Simulation summary

With r2SCAN meta-GGA, we obtain for Ga2O3 (R-3c) (corundum-type structure, in shear on (0001) along [2-1-10], other stresses relaxed) (remark: not checked against measurements) an engineering shear strain γ<sub>m</sub> corresponding to the stress maximum of 15.1 %.